| crystal | space group | system | functional | Ba–neighbour distance averaged over the 4 closest atoms [Å] | Sr–neighbour distance averaged over the 4 closest atoms [Å] |
|---|---|---|---|---|---|
| ordered Ba$_{0.5}$Sr$_{0.5}$CdBiH | No. 11 | periodic 2/2 multilayer | DFT-r2SCAN | 2.719 | 2.561 |